First-principles data

| Compound | Symmetry | Case | Theory | Remark | Result |
|---|---|---|---|---|---|
| Mo | Im-3m | unsupported (100) film with a thickness of 3 nm, made, 19 atomic layers thick, [011] transport direction, T = 300 K | RPBE on rescaled r2SCAN geometries | not checked against measurements | Sharvin conductance per unit width with EF shifted by -0.2 eV 33.2 G₀/nm; Sharvin conductance per unit width with EF shifted by -0.1 eV 30.6 G₀/nm; Sharvin conductance per unit width with EF shifted by +0.1 eV 31.5 G₀/nm; Sharvin conductance per unit width with EF shifted by +0.2 eV 34.9 G₀/nm |
| intermetallic CoAl | Pm-3m | unsupported (110) film with a thickness of 1.2 nm, made, 6 atomic layers thick, top surface covered by an ordered fluorine overlayer at 8.9 atoms nm⁻², T = 300 K, current ∥ [1-10] | GGA-PBEsol | not checked against measurements | Sharvin conductance per unit width with EF shifted by -0.2 eV 6.49 G₀/nm; Sharvin conductance per unit width with EF shifted by -0.1 eV 6.21 G₀/nm; Sharvin conductance per unit width with EF shifted by +0.1 eV 4.86 G₀/nm; Sharvin conductance per unit width with EF shifted by +0.2 eV 5.19 G₀/nm |
| tantalum phosphide (TaP) | I41md | unsupported (100) film with a thickness of 0.66 nm, made, 4 atomic layers thick, [010] transport direction, T = 300 K | RPBE on rescaled r2SCAN geometries | not checked against measurements | ballistic conductance per unit width G/W 3.12 G₀/nm; Sharvin conductance per unit area 0.360 ×10¹⁵ S/m²; ballistic conductance per area normalized to the bulk value 7.15; σ/σ_bulk (same constant τ) 3.77 |
| Rh | Fm-3m | unsupported (111) film with a thickness of 1.1 nm, made, 5 atomic layers thick, top surface covered by an ordered fluorine overlayer at 8 atoms nm⁻², T = 300 K, current ∥ [10-1] | RPBE on rescaled r2SCAN geometries | not checked against measurements | ballistic conductance per unit width G/W 21.0 G₀/nm; Sharvin conductance per unit area 1.46 ×10¹⁵ S/m²; ballistic conductance per area normalized to the bulk value 0.647; σ/σ_bulk (same constant τ) 0.457 |